First-principles data

We ran DFT (r2SCAN) on a substitutional strontium atom (SrSi) in Si (charge +1, 1 unpaired electron, Sr relaxed off the site) (remark: rough, as its spin state depends on the k-points; rough, as an atom is too loosely held to be harmonic) and found that its on-site IFC of Sr (softest axis) is 2.4 eV/Å², its middle eigenvalue of the on-site force-constant matrix of Sr is 5.0 eV/Å² and its on-site IFC of Sr (stiffest axis) is 8.5 eV/Å².